First-principles data

diamond cubic Si [Fd-3m], Pt on Si's site next to Sb on Si's site, charge 0, spin 1/2, about Cs symmetry, nucleus: Si with 4 Si at 2.35 to 2.37 Å, 5.94 Å from the atom with the most spin, mean of 2 alike by DD-PBE0 on HSE06 geometries (remark: the isotropic part lacks core polarization) => isotropic ²⁹Si hyperfine coupling a -22.2 MHz, axial ²⁹Si hyperfine coupling b (A∥ = a + 2b) -2.56 MHz
4H-SiC [P63mc], Sc on Si's site next to a vacancy of C, 4H polytype, charge -2, spin 1/2, on the hexagonal site of C and the quasi-cubic site of Si, about Cs symmetry, nucleus: Si with 4 C at 1.88 to 1.89 Å, 5.15 Å from the atom with the most spin, mean of 2 alike by PBEsol on HSE06 geometries (remark: the isotropic part lacks core polarization) => isotropic ²⁹Si hyperfine coupling a -34.5 MHz, axial ²⁹Si hyperfine coupling b (A∥ = a + 2b) -3.32 MHz
zinc-blende SiGe [F-43m], Ni on Si's site, an ordered alloy, charge -1, spin 1/2, about Cs symmetry, nucleus: Si with 4 Ge at 2.39 to 2.41 Å, 3.94 Å from the atom with the most spin, mean of 2 alike by r2SCAN on HSE06 geometries (remark: not the lowest state that a search found; not HSE06's ground state; the isotropic part lacks core polarization) => isotropic ²⁹Si hyperfine coupling a -32.4 MHz, axial ²⁹Si hyperfine coupling b (A∥ = a + 2b) -3.93 MHz
β-silicon nitride [P6_3/m], Hf_Si–Hf_Si complex, charge -1, spin 1/2, about C1 symmetry, nucleus: Si with 4 N at 1.68 to 1.74 Å, 3.24 Å from the atom with the most spin by DD-PBE0 on HSE06 geometries (remark: the isotropic part lacks core polarization) => isotropic ²⁹Si hyperfine coupling a -6.33 MHz, axial ²⁹Si hyperfine coupling b (A∥ = a + 2b) -0.55 MHz
Si2N2O (disilicon dinitride oxide) [Cmc2_1], Ni_Si center, charge -1, spin 3/2, about C1 symmetry, nucleus: Si with 1 O at 1.63 Å and 3 N at 1.68 to 1.73 Å, 3.0 Å from the atom with the most spin by HSE06 (remark: the isotropic part lacks core polarization) => isotropic ²⁹Si hyperfine coupling a 1.45 MHz, axial ²⁹Si hyperfine coupling b (A∥ = a + 2b) -0.41 MHz
α-quartz SiO2 [P3221], S on O's site next to interstitial Na, charge 0, spin 1/2, about C1 symmetry, nucleus: Si with 3 O at 1.69 to 1.73 Å and 1 S at 2.24 Å, with the most spin by DD-PBE0 on HSE06 geometries (remark: the isotropic part lacks core polarization) => isotropic ²⁹Si hyperfine coupling a -1356 MHz, axial ²⁹Si hyperfine coupling b (A∥ = a + 2b) -46.2 MHz
HfSiO4 [I41/amd], Bi on Hf's site, charge 0, spin 1/2, about D2d symmetry, nucleus: Si with 4 O at 1.62 to 1.63 Å, 3.67 Å from the atom with the most spin, mean of 4 alike by r2SCAN on HSE06 geometries (remark: the isotropic part lacks core polarization) => isotropic ²⁹Si hyperfine coupling a -6.53 MHz, axial ²⁹Si hyperfine coupling b (A∥ = a + 2b) -1.36 MHz